First-principles data

formula  system  functional  remark  total spin magnetic moment of the cell [Bohr magnetons]  maximum local spin moment [Bohr magnetons]
ZrTiSe2Te2  zirconium-site tantalum in a sheet, on 1 of 12 sublattice sites  DFT-r2SCAN  doubtful  1  0.123